First-principles data

monoclinic CoSe4Ti2 in C2/m, no. 12 by DFT (r2SCAN) -> avg. Bader vol. (Co) 11.5 Å³, avg. Bader vol. (Ti) 9.9 Å³, avg. Bader vol. (Se) 25.4 Å³
YHf2Zn9 in R-3m by DFT (r2SCAN) -> avg. Bader vol. (Y) 16.2 Å³, avg. Bader vol. (Hf) 16.9 Å³, avg. Bader vol. (Zn) 16.1 Å³
rhombohedral Cs3PaSc3Se8 in R-3m, no. 166 by r²SCAN+rVV10 -> avg. Bader vol. (Cs) 36.7 Å³, avg. Bader vol. (Sc) 11.0 Å³, avg. Bader vol. (Pa) 21.1 Å³, avg. Bader vol. (Se) 36.2 Å³
monoclinic EuO4Ta in P2/c, no. 13 by DFT (r2SCAN) -> avg. Bader vol. (Eu) 14.3 Å³, avg. Bader vol. (Ta) 9.5 Å³, avg. Bader vol. (O) 13.1 Å³
rhombohedral AgB2CsF8 in R-3, no. 148 by DFT (r2SCAN) -> avg. Bader vol. (Cs) 34.8 Å³, avg. Bader vol. (Ag) 20.9 Å³, avg. Bader vol. (B) 1.0 Å³, avg. Bader vol. (F) 15.8 Å³
Sr4GaAl3 in Pmm2 by DFT (r2SCAN) -> avg. Bader vol. (Sr) 24.2 Å³, avg. Bader vol. (Ga) 44.7 Å³, avg. Bader vol. (Al) 41.2 Å³
LaMg2Ga in Cmcm by DFT (r2SCAN) -> avg. Bader vol. (La) 27.9 Å³, avg. Bader vol. (Mg) 12.4 Å³, avg. Bader vol. (Ga) 43.5 Å³
hexagonal C2SSeTi4 in P-6m2, no. 187 by DFT (r2SCAN) -> avg. Bader vol. (Ti) 8.8 Å³, avg. Bader vol. (C) 13.8 Å³, avg. Bader vol. (Se) 21.2 Å³, avg. Bader vol. (S) 19.3 Å³
monoclinic Na3NbSe6Sr2 in C2/m, no. 12 by r²SCAN+rVV10 -> avg. Bader vol. (Na) 9.8 Å³, avg. Bader vol. (Sr) 18.8 Å³, avg. Bader vol. (Nb) 13.7 Å³, avg. Bader vol. (Se) 38.4 Å³
tetragonal Cu3Ge4PtY2 in P-4m2, no. 115 by DFT (r2SCAN) -> avg. Bader vol. (Y) 15.7 Å³, avg. Bader vol. (Pt) 22.5 Å³, avg. Bader vol. (Cu) 14.6 Å³, avg. Bader vol. (Ge) 18.5 Å³
GaUBr5 in C2/c by r²SCAN+U -> avg. Bader vol. (Ga) 27.0 Å³, avg. Bader vol. (U) 20.4 Å³, avg. Bader vol. (Br) 41.4 Å³
Cs3Pu2Cl9 in R-3c by r²SCAN+U -> avg. Bader vol. (Cs) 40.0 Å³, avg. Bader vol. (Pu) 20.7 Å³, avg. Bader vol. (Cl) 34.8 Å³
monoclinic Cs2SnTe6U2 in C2/m, no. 12 by r²SCAN+rVV10 -> avg. Bader vol. (Cs) 40.9 Å³, avg. Bader vol. (U) 23.1 Å³, avg. Bader vol. (Sn) 26.1 Å³, avg. Bader vol. (Te) 48.3 Å³
orthorhombic Mg5Pd in Cmmm, no. 65 by DFT (r2SCAN) -> avg. Bader vol. (Mg) 10.8 Å³, avg. Bader vol. (Pd) 60.5 Å³
cubic Cs3O16P3Re4 in P-43m, no. 215 by DFT (r2SCAN) -> avg. Bader vol. (Cs) 36.6 Å³, avg. Bader vol. (Re) 10.9 Å³, avg. Bader vol. (P) 2.8 Å³, avg. Bader vol. (O) 14.8 Å³
monoclinic SrTe2 in C2/c, no. 15 by r²SCAN+rVV10 -> avg. Bader vol. (Sr) 20.7 Å³, avg. Bader vol. (Te) 43.8 Å³